Sr3BaNa8 (space group No. 156) by r2SCAN -> mean Bader charge (Na) 0.40 e, mean Bader charge (Sr) -1.18 e
sodalite-type Al6Cd4O12S, T/K = 600 by r2SCAN -> frequency below which heat is carried in 100 nm grains (50%) 54 cm-1, frequency below which heat is carried in 100 nm grains (90%) 302 cm-1
AgOCN (space group No. 11) by r²SCAN+rVV10 -> rms displacement at 298 K (O, a) 0.206 Å, rms displacement at 298 K (O, b) 0.224 Å, rms displacement at 298 K (O, c) 0.174 Å, rms displacement at 298 K (N, a) 0.189 Å, rms displacement at 298 K (N, b) 0.175 Å, rms displacement at 298 K (N, c) 0.181 Å
I4mm Pb2ZrTiO6(100) [perovskite (110)]/Cmc21 Sr2Nb2O7(010) heterointerface by r²SCAN+rVV10 with HSE06 band edges (remark: this method missed its lab check) -> conduction offset (film less substrate) 0.63 eV
Fe2W (space group No. 194) by r²SCAN + SOC -> orbital moments (spins along c, W) -0.047 μB
Au2AgMg5 (space group No. 55), 197Au Mössbauer effect by r2SCAN -> quadrupole splitting (Au) -0.51 mm/s, field gradient Vzz (Au) -4.44 ×10²¹ V/m², field gradient's asymmetry (Au) 0.69
Zn8AuZr3 (space group No. 160), 197Au Mössbauer effect by r2SCAN -> quadrupole splitting (Au) -0.07 mm/s, field gradient Vzz (Au) -0.61 ×10²¹ V/m², field gradient's asymmetry (Au) 0.00
Zn3HgO4 (space group No. 31) by r2SCAN -> field gradient Vzz (Hg) 2.85 ×10²¹ V/m², field gradient's asymmetry (Hg) 0.21, quadrupole coupling size (Hg) 26.7 MHz, highest NQR line (Hg) 13.4 MHz